Simulation summary

tetragonal Pt2CuGa (P4/mmm, #123)
functional: DFT-HSE06
electronic density of states near the Fermi level (within about 0.4 eV): 0.188 states/eV per atom

cubic V3Ir4Al8 (Pm-3m, #221), Va_V^{×}, 30-atom cell
functional: DFT-PBEsol
electronic density of states near the Fermi level (within about 0.4 eV): 0.610 states/eV per atom
spin polarization near the Fermi level: 47.24 %
M_tot per cell: 9.06 Bohr magnetons
maximum atom-resolved spin moment: 1.567 Bohr magnetons